| Crystal | Case | Method | Smallest-magnitude principal value of the ¹⁴N hyperfine tensor [MHz] | Intermediate-magnitude principal value of the ¹⁴N hyperfine tensor [MHz] | ¹⁴N HFC tensor principal value of greatest magnitude [MHz] | Core-polarization contribution to the ¹⁴N isotropic hyperfine coupling constant [MHz] |
|---|---|---|---|---|---|---|
| beta-Si3N4 | Ti_Si-H_i, charge -2, spin 1/2, about Cs symmetry, nucleus: N with 2 Si at 1.69 Å and 1 Ti at 2.07 Å, 2.07 Å from the atom with the most spin | HSE06 | -4.88 | -5.55 | -6.81 | 0.28 |